First-principles data

According to r²SCAN, LaCu2Ga3 in P6/mmm, No. 191 has a phonon-limited resistivity at 300 K of 16.0 μΩ cm.
At the PBEsol level, Cd2SnSiAs4 in I-42m, No. 121 (+3.6% uniaxial strain along [100], other dimensions held) shows a lowest optical phonon at the zone centre (negative if imaginary) of 46.15 cm⁻¹.
According to r²SCAN, Ta5Mo in Cmmm, No. 65 has a density of 15.73 g/cm³, a mean distance to the nearest neighbour of 2.800 Å, a lattice constant a of 4.637 Å, a lattice constant b of 13.97 Å, a lattice constant c of 3.261 Å and a mean distance from the Mo site to its 8 nearest neighbours of 2.798 Å.
According to r2SCAN+D4, BTe in R-3m, No. 166 has a volume of 20.9 Å³/atom.
At the r²SCAN level, Hf6NiGa2 in P-62m, No. 189 shows a density of states within about 0.2 eV of the Fermi level of 0.933 states/eV per atom.
According to PBEsol, Cu2GeSTe2 in Imm2, No. 44 (+3% uniaxial strain along [001], other dimensions held) has a calculated band gap of 0.00 eV.
According to vdW-DF-C09, Bi2In2S5O in P1, No. 1 (-0.75% biaxial strain in the (010) plane) has a calculated smallest direct gap of 1.564 eV.
At the MN15 level, Cs4H2ClBr in P2/m, No. 10 (at 6 GPa) shows a calculated band gap of 4.71 eV.
According to r²SCAN, BaRh2As in R-3m, No. 166 has a density of 7.804 g/cm³, a mean distance to the nearest neighbour of 2.711 Å, a lattice constant a of 4.292 Å, a lattice constant c of 16.73 Å and a mean distance from the As site to its 6 nearest neighbours of 2.525 Å.
According to PBEsol, LaIr2In2 in I4/mmm has a lowest optical phonon at the zone centre (negative if imaginary) of 31.00 cm⁻¹.
At the r²SCAN level, CaAgGaTe3 in Cm, No. 8 (remark: doubtful) shows a hole mass (harmonic mean over directions) of 0.534 m_e.
According to PET-MAD-S 1.6 (machine-learned potential), Mg2ScAl3O8 in R-3m has a shear modulus (Hill average) of 96.81 GPa, a Young's modulus (Hill average) of 245.8 GPa, a highest zone-centre vibration of the computed cell of 729.6 cm⁻¹, an energy of mixing from MgAl2O4 and MgSc2O4 in the Fd-3m structure of 36.39 meV/atom, a Poisson's ratio (Hill average) of 0.270 and a longitudinal speed of sound in a polycrystal of 9.267 km/s.